crystal & space group & system & theory & remark & result \\
\hline
wurtzite-stannite Cu$_2$MgSiS$_4$ & - & molybdenum on the magnesium site, site fraction 1/4 & MACE-MPA-0 (machine-learned potential) & - & substitution energy 3.5 eV \\
InCu$_3$Ag & P$\bar{1}$, #2 & neutral missing indium atom, 30-atom supercell, elemental reference states & PBEsol & - & formation energy E$_f$ 1.4 eV \\
LaMgNO & Pmc2$_1$, #26 & - & vdW-DF2 & doubtful & directional harmonic mean hole mass ⟨1/m$_h$*⟩⁻¹ 1.234 m_0 \\
Co$_3$PtGe$_4$ & Pm, #6 & - & LDA & - & electronic DOS in a window of about ±0.4 eV centered on the Fermi energy 0.611 states/eV per atom \\
B20 AlPt & P2$_1$3, #198 & antimony on the platinum site, site fraction 1/16 & PET-OMat-S (machine-learned potential) & - & substitution energy 3.9 eV \\
Mg3PdCu & Cmcm & (100) surface, 8.9 Å film & MS-PBEl & - & calculated band gap 0.0 eV \\
YGa3 & Pm-3m & - & PET-OMAD-S (machine-learned potential) & - & ΔE$_f$ -0.6 eV/atom \\
Bi$_2$Sb$_2$STe$_5$ & P2/m, #10 & two-dimensional crystal, 2-layer & sX-LDA & - & EA 4.8 eV \\
AlInPt$_2$Mg$_4$ & P$\bar{6}$m2, #187 & (11$\bar{2}$0) face, 11.2-Å-thick slab & HSE06 & - & calculated band gap 0.0 eV \\
Ti4Nb3 & I4/mmm & (110) surface, 4.6 Å film & HISS & doubtful: it includes the strain energy of another functional's geometry & surface energy per unit area 2.1 J/m2 \\
MoNb$_7$ & I4/mmm, #139 & (1 0 0) face, 11.5-Å-thick slab & PBEsol & - & surface energy per unit area 2.4 J/m2 \\
Bi$_2$SmO$_4$Br & P4/mmm, #123 & - & HSE06 & - & electronic DOS in a window of about ±0.4 eV centered on the Fermi energy 0.270 states/eV per atom; spin polarization near the Fermi level 100 %; maximum spin magnetic moment on a single atom 4.973 μ_B \\
SnTiBa$_2$O$_6$ & Fm$\bar{3}$m, #225 & neutral missing barium atom, cell size N$_{atoms}$ = 30 & PBEsol & doubtful: the moment doesn't fit the electron count, so bands are partly filled on this k-mesh & total magnetization of the cell 0.949 μ_B; maximum spin magnetic moment on a single atom 0.071 μ_B \\
SrAl$_4$O$_7$ (strontium dialuminate) & C2/c, #15 & molybdenum on the strontium site, site fraction 1/4 & HSE06 & doubtful: the result may have an error that comes from the set-up or the analysis & average distance from the impurity site to the 7 nearest atoms 2.650 Å \\
γ-Nb4N3 & I4/mmm & Ca substituting for Nb (5-fold site), 1 in 20 & r²SCAN & - & substitution energy 0.2 eV \\
NiTi$_4$Ge$_3$ & I4/mcm, #140 & (1 0 0) face, 9.7-Å-thick slab & r²SCAN & - & total magnetic moment per atom 0.3 μB per atom \\
AlIn$_2$Sc$_5$ & I4/mmm, #139 & (1 0 0) face, 8.9-Å-thick slab & HSE06 & - & electron work function 3.5 eV \\
SiO$_2$ (silica) & Cc, #9 & antimony on the silicon site (site 2 of 2), site fraction 1/12 & r²SCAN & - & substitution energy 6.5 eV \\
Ta$_3$B$_2$ & P4/mbm, #127 & zinc on the tantalum site (6-fold site), site fraction 1/18 & r²SCAN & - & substitution energy 3.8 eV \\
MnMg$_2$CaSe$_4$ & Fmmm, #69 & phosphorus on the selenium site (next to 1 Ca, 4 Mg and 1 Mn), site fraction 1/16 & PBEsol+DMFT & - & max. long-lived d moment (PM state) 4.794 μ_B; largest instantaneous d-shell magnetic moment 4.815 μ_B \\
CuNiY$_2$C & P4/mmm, #123 & neutral missing copper atom, 30-atom supercell, elemental reference states & AM05 & doubtful: it includes the strain energy of another functional's geometry & formation energy E$_f$ 0.5 eV \\
NbBiBa$_2$O$_6$ & C2/m, #12 & (0 1 0) face, 6.0-Å-thick slab & HSE06 & - & EA 2.0 eV \\
WSi$_7$GeC$_7$ & Cm, #8 & middle dopant pair & r²SCAN & - & a-axis lattice constant 11.30 Å; lattice constant b 6.382 Å; lattice constant c 11.81 Å; minimum Ge–Ge separation 4.589 Å \\
La2Ni4InGa3 & P-4m2 & neutral La interstitial, 30-atom cell, from the pure elements & optPBE-vdW & doubtful: it includes the strain energy of another functional's geometry & formation energy E$_f$ 3.3 eV \\